Computed values

At the DFT (r2SCAN) level, a neutral P vacancy (site 3 of 4) in InAl2P3 [R3] (48-atom cell) shows a total magnetic moment per cell of 1 μ_B and a largest local magnetic moment (spin contribution) of 0.081 μ_B.
At the DFT (r2SCAN) level, a neutral vacant S site (Va_S) (site 5 of 5) in W2Sn2S7Se [Cm, No. 8] (supercell of 36 atoms) shows an average outward displacement of the defect's nearest neighbors of 0.252 Å and a largest displacement of a host atom of 0.358 Å.
At the r2SCAN+SOC level, the (101) surface of SrCa2Au3 [P4/mmm] (10.3 Å film) shows a surface energy per unit area of 0.86 J/m².
According to PET-OMAD-S (machine-learned potential), a Ge-on-Ga substitution (Ge_Ga) in NbPt9Ga2 [P4/mmm, No. 123] (substituted fraction x = 1/4) has a substitution energy E_sub of 0.76 eV.
At the hybrid DFT (HSE06) level, a (100)-oriented surface of Sr2RuCuO6 [I4/m, No. 87] (slab thickness = 7.9 Å) shows a magnetic moment of 0.17 Bohr magnetons per atom.
According to M06-SX, Mg2FeO4 [I41/amd] has a largest local magnetic moment (spin contribution) of 3.788 μ_B.
According to WC, a Ti-on-Lu substitution (Ti_Lu) in scheelite-type LuVO4 [I41/a, No. 88] (substituted fraction x = 1/4) (remark: doubtful: it includes the strain energy of another functional's geometry) has a substitution energy E_sub of 2.94 eV.
At the hybrid DFT (HSE06) level, the (001) surface of PaCl4 [I41/amd] (7.5 Å film) shows a theoretical VBM–CBM gap of 2.05 eV.
At the DFT (r2SCAN) level, Rh3NiGa2 [P4/mmm, No. 123] shows a magnetic moment of 0.31 Bohr magnetons per atom.
At the DFT (PBEsol) level, MoRh2Zn [P4/mmm, No. 123] shows an atomic volume of 13.8 Å^3/atom.
According to DFT (r2SCAN), a (100)-oriented surface of Ir5Pt [Cmmm, No. 65] (slab thickness = 3.8 Å) has a surface energy per unit area of 2.89 J/m².
At the DFT (LDA) level, GeSeTe [P3m1, No. 156] (remark: without LO-TO splitting) shows a maximum zone-center phonon frequency (no LO-TO splitting) of 225 cm-1.